r²SCAN+rVV10 run on adsorbate-free Al(111), surface Al atom (bonded to 9 Al, and to I of the adsorbate; 0.2 Å above the adsorbate-free surface's top heavy atom; one of 2 alike) beside intact adsorbed SiH2I2, 0.91 nm⁻² coverage finished: minimum bond distance r_min(Al–Al) = 2.80 angstrom, longest Al–Al bond = 2.96 angstrom, Al(surface)-I(adsorbate) bond distance = 2.75 angstrom